DFT results

Compound & Space group & Method & Result \\
\hline
CaAg$_{2}$F$_{5}$ & Pbcn & r2SCAN & cell volume per atom 16 A^3/atom \\
LaSc$_{2}$Rh & P4/mmm & r2SCAN & optical dielectric constant (real part, 633 nm) -6.8; imaginary part of the dielectric function at 633 nm 20 \\
Pd$_{8}$AgSe$_{2}$ & Cm & r2SCAN & principal EFG component V$_{zz}$ at the Ag site 4.65 ×10²¹ V/m²; asymmetry parameter of the electric field gradient at Ag 0.24; principal EFG component V$_{zz}$ at the Se site 3.03 ×10²¹ V/m²; asymmetry parameter of the electric field gradient at Se 0.24 \\
Fr$_{2}$NaDyI$_{6}$ & Fm$\bar{3}$m & r2SCAN+rVV10 & electron band mass 1.30 m0 \\
MnFeP$_{2}$ & P2$_{1}$/m & r2SCAN & per-atom electron population of the occupied Mn(3d) states 5.9; occupied Mn 3d band center relative to the Fermi level -2.66 eV; per-atom electron population of the occupied Fe(3d) states 7.0; occupied Fe 3d band center relative to the Fermi level -2.55 eV; per-atom electron population of the occupied P(3p) states 3.6; occupied P 3p band center relative to the Fermi level -5.08 eV \\
Fe$_{2}$CoP & I$\bar{4}$ & r2SCAN + SOC & magnetocrystalline anisotropy constant -0.39 MJ/m³; E$_{MAE}$ -0.036 meV per magnetic atom; magnetic polarization J (spin only) 1.58 T \\
Y$_{2}$PdAg$_{6}$ & C2/m & r2SCAN & heat of formation -0.3 eV/atom \\
Ag$_{5}$Au$_{5}$Ga$_{2}$ & C2/m & r2SCAN & σ$_{abs}$/V for a small spherical nanoparticle in water at λ = 400–700 nm 24 μm²/μm³; σ$_{abs}$/V for a small spherical nanoparticle in water at λ = 700–1350 nm 2.0 μm²/μm³ \\
Ti4Pt2O & Fd-3m & r2SCAN & size of the spin moment per titanium atom with spin-orbit interaction included 0.15 μB; net spin moment with SOC 0.89 μB per formula unit \\
SOBr$_{2}$ & Pca2$_{1}$ & r2SCAN + SOC & valence-band spin splitting 0.00 meV; spin splitting Δ$_{CB}$ 2 meV \\
Pt$_{9}$GaSn$_{2}$ & P4/mmm & r2SCAN & absorptive part of the interband relative permittivity at 3 eV 18; absorptive part of the interband relative permittivity at 5 eV 8.6 \\
SrMg10Ag2 & Fmmm & r2SCAN & L* 91; CIE a* 0.00; b* coordinate in CIELAB colour space 0.00; chroma in the CIE L*a*b* colour space 0.00 \\
Sc$_{4}$PdZn$_{3}$ & P4/mmm & r2SCAN & ⟨V$_{Bader}$⟩(Sc) 11.9 Å³; ⟨V$_{Bader}$⟩(Pd) 26.0 Å³; ⟨V$_{Bader}$⟩(Zn) 24.2 Å³ \\
Na$_{3}$BiPu$_{2}$S$_{6}$ & C2/m & r2SCAN shifted to the HSE06 gap & long-wavelength refractive index 2.28; clamped-ion dielectric permittivity ε(∞) 5.20; real refractive index (589 nm) 2.38; birefringence in the long-wavelength limit 0.193; Δn(589 nm) 0.241; Abbe coefficient 16 \\
CoAu2InO6 & C2/c & r2SCAN+U shifted to the HSE06 gap & index of refraction for c-polarized light (589 nm) 2.32; refractive index along the b axis at 589 nm 2.84; index of refraction for 589 nm light polarized perpendicular to the bc-plane 2.88 \\
Li$_{5}$Cu$_{3}$O$_{6}$ & P1 & r2SCAN & electron band mass 1.70 m0 \\
CaLuAl3O7 & P21 & r2SCAN & per-atom electron population of the occupied O(2p) states 5.2; normalized first moment of the occupied O 2p projected density of states about the VBM -1.97 eV \\
TiCoAl & P6$_{3}$/mmc & r2SCAN & Drude plasma energy ħΩ_p 1.35 eV; v$_{F}$,rms 2.95 ×10⁵ m/s; ρ·λ 80.6 ×10⁻¹⁶ Ω m²; min. plasma freq. 1.24 eV; Drude plasma energy (maximum over directions) 1.55 eV; ρ$_{0λ}$ along the best axis 63.3 ×10⁻¹⁶ Ω m² \\
Ta$_{3}$W$_{2}$Rh & P4/mmm & r2SCAN & R(450 nm) 55 %; R(550 nm) 64 %; R(633 nm) 64 %; R(650 nm) 64 % \\
FrRbVS$_{3}$ & C2/m & r2SCAN+rVV10 & hole eff. mass (b direction) 1.8 m0; hole effective mass along c 35 m0 \\
Sr$_{2}$AtO$_{6}$H & P1 & r2SCAN + SOC & valence-band spin splitting 6 meV; valence-band linear Rashba/Dresselhaus spin-splitting coefficient 0.06 eV Å; spin splitting Δ$_{CB}$ 0.00 meV; SOC-induced spin-splitting parameter α (conduction band) 0.06 eV Å \\
Y$_{2}$Pd$_{3}$Al & P6$_{3}$/mmc & r2SCAN & optical dielectric constant (real part, 633 nm) -4.9; imaginary part of the dielectric function at 633 nm 22 \\
TiV$_{3}$Sb$_{2}$(PO$_{4}$)$_{6}$ & P1 & r2SCAN+U & shortest P–O bond length 1.50 Å; shortest V–O bond length 1.90 Å; shortest Ti–O bond length 1.97 Å; shortest Sb–O bond length 2.08 Å \\
Ni$_{2}$Te$_{3}$O$_{8}$ & C2/c & r2SCAN+U & hole mass 2° off the c-axis 3.5 m0; hole eff. mass (b direction) 3.6 m0; hole mass 2° off the bc-plane normal 11 m0 \\
Fe$_{4}$Rh$_{2}$Pd$_{3}$ & P$\bar{3}$m1 & r2SCAN & magnetic polarization J 1.52 T; spin polarisation P(E$_{F}$) -67 % \\
YBiO$_{2}$S & P2$_{1}$/m & r2SCAN & electron effective mass for density of states calculations 1.5 m0; effective density of states at the conduction band edge at 300 K 4.5e+19 cm^-3; splitting between the lowest and second-lowest conduction bands 0.36 eV; hole effective mass 0.68 m0; DOS effective mass m*$_{DOS}$ (holes) 0.92 m0; effective density of states for holes at T = 300 K 2.2e+19 cm^-3 \\
CsCaHF$_{2}$ & P4/mmm & r2SCAN shifted to the HSE06 gap & direct absorption edge (α = 1 μm⁻¹) 5.79 eV; computed absorption onset energy minus bandgap 0.19 eV; direct absorption edge (α = 10 μm⁻¹) 6.10 eV; 589 nm absorption coefficient due to k-conserving transitions 0.00 per μm; theoretical maximum power conversion efficiency of a 0.5 μm thick solar cell from direct absorption 0.0 % \\
TiFe$_{3}$Si$_{2}$ & P$\bar{3}$m1 & r2SCAN shifted to the HSE06 gap & n$_{o}$(589 nm) 5.27; index of refraction for c-polarized light (589 nm) 5.81 \\
CsAmTe$_{2}$ & R$\bar{3}$m & HSE06 & computed band gap E$_{g}$ 0.4 eV \\
Co$_{5}$O$_{8}$ & C2 & r2SCAN+U & total magnetic moment per atom 0.0 μB/atom \\
La$_{5}$AlSi$_{2}$ & I4/mcm & r2SCAN & stiffness coefficient c$_{11}$ 89.0 GPa; stiffness coefficient c$_{12}$ 35.1 GPa; stiffness coefficient c$_{13}$ 30.6 GPa; stiffness coefficient c$_{33}$ 51.2 GPa; stiffness coefficient c$_{44}$ 27.4 GPa; stiffness coefficient c$_{66}$ 25.1 GPa \\
RhAuAl2 & P4/mmm & r2SCAN & Rh 4d projected DOS at the Fermi level (states/eV per Rh atom) 0.59; Au 5d projected DOS at the Fermi level (states/eV per Au atom) 0.079; Al 3p projected DOS at the Fermi level (states/eV per Al atom) 0.23 \\